crystal, case, method, remark, change in ideal tensile strength relative to the perfect crystal pulled the same way in its primitive cell [%]
(101)[010] symmetric tilt grain boundary in C11b MoSi2, "tensile loading along the GB normal, 0 K, lateral cell constrained, 30 sites, minimum in-plane width 3.2 Å, GBs 15 Å apart", PBEsol, not checked against measurements; too small to tell from the scatter between runs, -8.7